Calculated properties

hybrid DFT (HSE06) predicts that H_i near the SiO2/Al0.25Ga0.75N interfaces (polar faces of Al0.25Ga0.75N) (d = 1.5 Å into a-SiO2 from the metal-polar (0001) Al0.25Ga0.75N interface (#1), bound to 1 N (q = +1) and to 1 Al (q = -1)) (remark: one site in one model; a metastable level; the H stays a proton, with its electrons on the stack's own atoms; this method missed its lab check) has a transition level above valence band of Al0.25Ga0.75N (0/-1) of 1.54 eV, a transition level below conduction band of Al0.25Ga0.75N (0/-1) of 2.18 eV, a transition level above valence band of amorphous SiO2 (0/-1) of 2.54 eV and a transition level below conduction band of amorphous SiO2 (0/-1) of 4.94 eV.
HISS gives interstitial H near the Al2O3/Al0.25Ga0.75N(0001) interface (5.0 Å into the Al0.25Ga0.75N from interface 2, the N face, (000-1), of Al0.25Ga0.75N against Al2O3, bonded to 1 N at charge +1, bonded to 1 Al + 2 Ga at charge -1) (remark: one site in one model; the same calculation in HSE06 missed its lab check) a transition level above valence band of Al0.25Ga0.75N (+1/-1) of 3.48 eV.
hybrid DFT (HSE06) gives a •N≡Ga2Al dangling bond with an added F, near the interface of Si3N4 on polar-face Al0.25Ga0.75N (Si3N4/Al0.25Ga0.75N interface 2, nitrogen-polar (000-1) orientation of the Al0.25Ga0.75N, 1.0 Å into the Al0.25Ga0.75N) (remark: one site in one model; a lower structure may be missing; the passivant doesn't stay bonded at the defect; the defect moves or rebonds away from this site; a nearby site is lower; a lower state of another sort isn't counted; its depth differs with its charge; this method missed its lab check) a transition level above valence band of Al0.25Ga0.75N (0/-1) of 1.37 eV.